Computed values

orthorhombic AlBa2LiSi2 (space group Pmm2)
functional: r2SCAN
mass density: 3.56 g/cm^3
cohesive energy: 3.50 eV/atom
DOS at E_F: 0.309 per eV per atom

BaNd2CuO5 (space group P4/mbm)
functional: r2SCAN
modulus of rigidity: 66 GPa
Young's modulus: 170 GPa

triclinic Mo3ScBa4F20 (space group P-1)
functional: r2SCAN+U
mass density: 3.85 g/cm^3
energy above the lowest-energy combination of other phases: 55 meV per atom

BeSiP2 (space group I-42d)
functional: r2SCANh
computed minimum direct band gap: 1.93 eV
mass density: 2.47 g/cm^3

tetragonal Zn2Cd2RbSb3 (space group P4mm)
functional: r2SCAN+rVV10
mass density: 5.85 g/cm^3
energy above the lowest-energy combination of other phases: 24 meV per atom
cohesive energy: 2.12 eV/atom
DOS at E_F: 0.15 per eV per atom

Li2Fe2MoO5 (space group Cm)
functional: r2SCAN+U
formation energy: -1.8 eV/atom

hexagonal Al3In2F15 (space group P-6m2)
functional: r2SCAN
mass density: 2.72 g/cm^3
energy above the lowest-energy combination of other phases: 92 meV per atom
cohesive energy: 4.79 eV/atom

tetragonal OsTa2 (space group I4/mmm)
functional: PBE
computed electronic band gap: 0.0 eV

rhombohedral MgKBr3 (space group R3m)
functional: G0W0 with the Bethe-Salpeter equation (from r2SCAN)
remark: estimated for the indirect exciton, with the direct one at 5.59 eV
computed optical gap E_opt from G_0W_0 plus the Bethe-Salpeter equation: 5.38 eV

tetragonal Mn2Rb7F11 (space group I4/mmm)
functional: r2SCAN+U
highest magnetic moment on any atom: 4.21 μB
magnetization: 0.00 T
energetic preference for ferromagnetism over the lowest-lying alternative ordering: -28 meV per magnetic atom

Ca7Zr3Sb2O18 (space group P1)
functional: r2SCAN
mass density: 4.65 g/cm^3
energy above the lowest-energy combination of other phases: 1 meV per atom
cohesive energy: 6.02 eV/atom

monoclinic HB3O5 (space group P21)
functional: r2SCAN
volume: 7 A^3/atom

rhombohedral Al2LiSbO6 (space group R-3)
functional: r2SCAN
formation energy: -2.6 eV/atom

monoclinic Ta2CrO6 (space group P21/c)
functional: r2SCAN+U
magnetic moment: 0.0 μB per atom

cubic SnPtMgLi (space group F-43m)
functional: PBE
compression modulus: 87 GPa

tetragonal RuMnO4 (space group I41md)
functional: HSE06
volume: 10 A^3/atom

rhombohedral NaBH4 (sodium tetrahydroborate) (space group R3)
functional: r2SCAN
compression modulus: 14 GPa
experiment: NaBH4 (Fm-3m): bulk modulus 15 GPa

GaSeBr (space group Pnnm), start: r²SCAN
functional: G0W0@r2SCAN
lowest direct E_g^QP (G0W0 from r2SCAN): 3.91 eV
lowest direct bandgap relative to the fundamental bandgap (one-shot GW from r2SCAN): 0.00 eV

orthorhombic ReVB2 (space group Amm2)
functional: PBE
compression modulus: 322 GPa

SrMn3O4 (space group P21/m)
functional: r2SCAN+U
mass density: 4.32 g/cm^3
energy above the lowest-energy combination of other phases: 60 meV per atom

triclinic Ti4Se5 (space group P-1)
functional: r2SCAN
magnetic moment: 0.0 μB per atom

tetragonal ScBiO2Cl2 (space group P4mm)
functional: r2SCAN+rVV10
mass density: 5.75 g/cm^3
energy above the lowest-energy combination of other phases: 90 meV per atom
cohesive energy: 4.85 eV/atom

orthorhombic PtCs2Sb2 (space group Cmcm)
functional: HSEsol
computed minimum direct band gap: 1.68 eV
mass density: 5.68 g/cm^3

triclinic CaLiC2N (space group P1)
functional: r2SCAN
mass density: 2.16 g/cm^3
cohesive energy: 5.22 eV/atom